| crystal | space group | case | theory | remark | result | measured |
|---|---|---|---|---|---|---|
| Ag4In(10-11) surface | R-3m, no. 166 | 5.1 Å film | r²SCAN+D3(BJ) | doubtful: it includes the strain energy of another functional's geometry | surface energy 1.01 J/m2 | - |
| Pd2Si | P31m, no. 157 | silicon-site tin (Sn_Si) (site 2 of 2), 1 in 9 | DFT-PBEsol | - | DOS near EF (about ±0.4 eV) 0.215 states/eV per atom | - |
| Y3PtPd2Sn3(10-10) surface | P-62m, no. 189 | 6.4 Å film | DFT-r2SCAN | - | mean nearest-neighbour distance 2.791 Å; separation of the film's two opposite outermost atomic planes 4.934 Å; minimum nearest-neighbour distance 2.694 Å | - |
| Co | Fm-3m, no. 225 | substitutional hafnium (Hf_Co), 12.5% Hf | DFT-PBEsol | - | DOS near EF (about ±0.4 eV) 1.227 states/eV per atom; spin polarization around the Fermi energy -48.05 %; total magnetic moment per cell 9.056 Bohr magnetons; maximum spin magnetic moment on a single atom 1.710 Bohr magnetons | - |
| Au2Cu8Si(100) surface | C2/m, no. 12 | 6.3 Å film | HISS | - | vacuum work function 4.45 eV | - |
| ScAgGa(100) surface | Immm, no. 71 | 4.5 Å film | DFT-r2SCAN | - | mean nearest-neighbour distance 2.800 Å; separation of the film's two opposite outermost atomic planes 2.662 Å; minimum nearest-neighbour distance 2.760 Å | - |
| NbS2H | - | sulfur-site tellurium (Te_S) in a sheet, 1 in 18 | DFT-HSE06 | doubtful | E_vac − E_VBM 7.07 eV | - |
| Cu3O | P-31m, no. 162 | - | BEEF-vdW | - | cell volume per atom 11.5 Å³/atom | - |
| Nb4GaGe(101) surface | P4/mcc, no. 124 | 6.0 Å film | DFT-PBEsol | - | vacuum work function 4.01 eV | - |
| Ba2PI | R-3m | neutral Ba vacancy, 28-atom cell | PBEsol+D3 | - | total magnetic moment per cell 2 Bohr magnetons; maximum spin magnetic moment on a single atom 0.175 Bohr magnetons | - |
| Sc3Mn2PdGe3 | Amm2, no. 38 | - | DFT-PBEsol | not the ground state | net magnetization 0.46 μB/atom | - |
| Hf2TiGe2 | P4/mbm, no. 127 | neutral hafnium vacancy defect (Vac_Hf), 30-atom cell, from the pure elements | vdW-DF3-opt1 | doubtful: it includes the strain energy of another functional's geometry | defect formation enthalpy ΔHf 3.25 eV | - |
| V13Pd3 | Amm2, no. 38 | neutral vanadium vacancy defect (Va_V) (site 2 of 7), 32-atom cell | DFT-r2SCAN | - | DOS near EF (about ±0.4 eV) 1.016 states/eV per atom | - |
| AgH3NBr | P21/m, no. 11 | - | r²SCAN+D3(BJ)-ATM | - | ΔEf -0.47 eV per atom | - |
| MgIr2Sn2 | Pmmn, no. 59 | - | HISS | - | DOS near EF (about ±0.4 eV) 0.304 states/eV per atom | - |
| alpha-As2Te3 | C2/m | Ga substituting for Te (site 1 of 3), 1 in 18 | DFT (LDA) | doubtful: it includes the strain energy of another functional's geometry | substitutional energy 0.61 eV | - |
| Mg4Ag3 | R-3, no. 148 | neutral magnesium vacancy defect (Vac_Mg) (next to 6 Ag and 8 Mg), 28-atom cell, Ag-rich | PET-OMat-S (machine-learned potential) | - | defect formation enthalpy ΔHf -0.04 eV | - |
| MnWO4 | Cmcm, no. 63 | neutral native manganese interstitial (Mn_i), 36-atom cell | DFT-HSE06 | not the ground state | maximum change in position of a host atom 0.211 Å | - |
| Pb3Sn2SeTe4 | I4/mmm, no. 139 | - | DFT (LDA) | - | ΔEf -0.33 eV per atom | - |
| TiFeCoGa | F-43m | - | DFT-HSE06 | - | DOS near EF (about ±0.4 eV) 0.013 states/eV per atom | - |
| Sc2BiTe | R-3m | - | BEEF-vdW | - | DOS near EF (about ±0.2 eV) 0.629 states/eV per atom; mean carrier speed at the Fermi energy 4.182 10⁵ m/s; arithmetic mean of the Voigt and Reuss shear moduli 31.05 GPa; Hill-averaged Young's modulus 78.27 GPa; elastic stiffness c11 93.54 GPa; elastic stiffness c12 28.88 GPa | - |
| Cu2HgI4 | P-42m, no. 111 | neutral hydrogen in an interstitial position (H_i), 28-atom cell, from the pure elements | r²SCAN+D3(BJ)-ATM | - | defect formation enthalpy ΔHf 1.06 eV | - |
| CaV2O6 | C2/m, no. 12 | oxygen-site selenium (Se_O) (site 1 of 3), 1 in 36 | DD-r²SCANH | - | calculated widest band gap in the vicinity of the Fermi level 3.791 eV; calculated occupied-unoccupied gap 3.791 eV | - |
| BaV2F6(11-20) surface | P-31m, no. 162 | 11.0 Å film | DFT-HSE06 | not the ground state | calculated energy gap 2.69 eV | - |
| Sc2CoGa | Fm-3m, no. 225 | - | PBEsol+SOC | not the ground state | DOS near EF (about ±0.2 eV) 0.622 states/eV per atom; magnitude of the largest atomic orbital magnetic moment 0.017 Bohr magnetons | - |
| NaZnAsO4(100) surface | I-4, no. 82 | 7.7 Å film | DFT (LDA) | - | E_vac − E_VBM 7.13 eV | - |
| ZrTe | - | (110)-oriented film, about 10 Å thick, with S for the outermost Te | DFT-r2SCAN | - | vacuum work function 3.54 eV | - |
| Ca3Au4Ge2 | C2/m, no. 12 | - | DFT-PBEsol | - | DOS near EF (about ±0.2 eV) 0.429 states/eV per atom; arithmetic mean of the Voigt and Reuss shear moduli 29.46 GPa; Hill-averaged Young's modulus 77.41 GPa; ν (Hill average) 0.314; longitudinal acoustic velocity (polycrystalline average) 3.441 km s⁻¹; transverse sound velocity vt of the polycrystalline aggregate 1.792 km s⁻¹ | - |
| Li2O | P42/mnm, no. 136 | - | HISS | - | calculated energy gap 5.97 eV | Li2O (Fm-3m): band gap 8.0 eV (single crystal) |
| Ti4MoC5 | R-3m, no. 166 | titanium-site tungsten (W_Ti) (site 1 of 2), 1 in 16 | DFT-r2SCAN | - | substitutional energy 1.45 eV | - |
| IrCo2NiGa4(10-10) surface | R-3m, no. 166 | 4.7 Å film | r²SCAN+rVV10 | - | vacuum work function 4.60 eV | - |
| Ti4IrRh | P4/mmm | - | DFT-HSE06 | - | DOS near EF (about ±0.2 eV) 0.306 states/eV per atom | - |